Computed values

With BLYP, we obtain for a (11-20) surface slab of titanium monosulfide (roughly 8 angstroms thick) a density of states within about 0.2 eV of the Fermi level of 0.890 states/eV per atom.

Calculations on ordered Sn0.5Ge0.5Te0.5Se0.5 (Cm) with DFT-PBEsol yield an energy of mixing from SnGeTe2 and SnGeSe2 in the Cm structure of 14.09 meV/atom.